r2SCAN gives InSnF5 [P2/c] an average volume per atom of 15.4 Å3/atom.